{"formula": "hexagonal BN", "case": "rhodium replacing boron (Rh_B)", "xc": "r²SCAN+rVV10 with HSE06 band edges", "remark": "less sure for a partly filled d or f shell; a charge may not be stable; an unsure finite-size correction; the host's gap may be too narrow", "trap level Et − Ev (2+/1+) [eV]": 0.08, "trap depth Ec − Et (2+/1+) [eV]": 5.44, "trap level Et − Ev (2-/3-) [eV]": 5.30, "trap depth Ec − Et (2-/3-) [eV]": 0.22}
{"formula": "the reaction Ti(cyclo[CCHCHCHCH])(N(CH3)2)3* → Ti(N(CH3)2)3* + cyclo[CCHCHCHCH]* on N/Ti-terminated TiN(100)", "xc": "harmonic transition-state theory on RPBE//rev-vdW-DF2", "remark": "no saddle, and the path may rise further", "log10(kf/s⁻¹) at 200 °C": 0.2, "log10(kf/s⁻¹) at 300 °C": 2.3, "log10(kf/s⁻¹) at 400 °C": 3.9, "log10(k_rev/s⁻¹) at 300 °C, per site at unit coverages": 8.2}
{"formula": "interstitial H in amorphous In-Ga-Zn oxide (In:Ga:Zn = 1:1:4)", "case": "mean over 4 sites with 1 In + 1 Zn around the site, Fermi level at the conduction band minimum, against ½H2", "xc": "DFT-HSE06", "remark": "a learned potential made the glass; not checked against measurements", "formation energy E_form at net charge -1, using only hydride-type structures at net charge -1 [eV]": 0.82}
{"formula": "surface reaction cyclo[C(CH2CH3)(SiCl2)CHCHCHCH](ads) → EtCp(ads) + SiCl2(ads) on NiSi2(111) with Si termination", "xc": "r²SCAN+rVV10//rev-vdW-DF2", "remark": "not checked against measurements", "energy of reaction with all species adsorbed separately [eV]": 0.29}
{"formula": "SiH3SiHSiH3(a) → SiH3SiH(a) + SiH3(a), NiSi(111), Ni/Si termination", "xc": "harmonic transition-state theory on rev-vdW-DF2", "remark": "this method missed its lab check on barriers; an earlier saddle may be higher", "log10(kf/s⁻¹) at 200 °C": 7.6, "log10(kf/s⁻¹) at 300 °C": 8.5, "log10(kf/s⁻¹) at 400 °C": 9.1, "log10(k_rev/s⁻¹) at 300 °C, per site at unit coverages": 3.7}
{"formula": "a-In–Ga–Zn–O with cation ratio In:Ga:Zn = 2:1:1", "case": "O atom (bonded to 1 In and 2 Ga at 1.85 to 2.14 Å), defect-free, melt-quenched sample 6", "xc": "HSE06 on r²SCAN geometries", "remark": "such values missed their lab check; a learned potential made the glass", "¹⁷O quadrupole coupling constant (C_Q) [MHz]": 5.25}
{"formula": "low-density a-InGaZnO4 model with ρ = 4.75 g·cm⁻³", "case": "O atom (bonded to 2 In and 1 Zn at 1.93 to 2.12 Å), defect-free, melt-quenched sample 4", "xc": "r²SCAN with semicore states", "remark": "such values missed their lab check; a learned potential made the glass", "¹⁷O quadrupole coupling constant (C_Q) [MHz]": 5.10}
{"formula": "the reaction CH3C(CH)C(CH2)CH3* + O* → CH3C(C)C(CH2)CH3* + OH* on Ru(10-15)", "xc": "harmonic transition-state theory on RPBE//rev-vdW-DF2", "log10 of the forward rate constant in site⁻¹ s⁻¹ at 200 °C and unit coverages": 2.9, "log10 of the forward rate constant in site⁻¹ s⁻¹ at 300 °C and unit coverages": 4.7, "log10 of the forward rate constant in site⁻¹ s⁻¹ at 400 °C and unit coverages": 5.9, "log10(k_rev/s⁻¹) at 300 °C, per site at unit coverages": 1.5}
{"formula": "aqueous cleavage of the Si-O bond of SiH-O at a corner of the cage Si4O6, whose other corners bear H (a cluster model of hydrogen silsesquioxane) by water", "case": "associative mechanism, in pure water, 3 extra water molecules treated explicitly", "xc": "r²SCAN-D4/SMD//B3LYP-D4", "remark": "this method missed its lab check; no saddle was found, so a constrained structure stands in for it", "Gibbs free energy of the first transition state (Si-O bond formation) relative to the separated reactants at 25 °C [kJ/mol]": 30.3}
{"formula": "F-terminated amorphous Al2O3 (7.2 F nm⁻²)", "case": "surface F atom (bonded to Al; 0.3 Å above the adsorbate-free surface's top heavy atom) beside intact adsorbed aniline, surface concentration Γ = 0.90 nm⁻²", "xc": "r²SCAN ΔSCF on r²SCAN+rVV10 geometries", "remark": "its lab check passed, but had no case like this; one small patch, and a learned potential made the glass; the surface is metastable, as it has a lower form; a bond of the surface opens", "F 1s XPS binding energy referred to the vacuum level of the surface before adsorption and calibrated to a single measured peak [eV]": 691.37}
{"formula": "MnP-type PtSi(010) with one O adatom per surface cell", "case": "surface area per cell: 134 Å²", "xc": "DFT-r2SCAN", "remark": "not checked against measurements", "k∥-conserving fraction of electron reflection": 0.52, "fraction of electrons reflected into a different band": 0.42}
{"formula": "polar orthorhombic Hf0.5Zr0.5O2 whose cation sites are 3.12% La and 3.12% Ga, with 1.56% of the O sites vacant to compensate", "case": "fully relaxed Hf15Zr15LaGaO63 supercell, one special quasi-random structure", "xc": "DFT (LDA)", "remark": "not checked against measurements", "unit-cell dimension a [Å]": 5.200, "b-axis lattice parameter [Å]": 4.988, "unit-cell edge c [Å]": 5.034}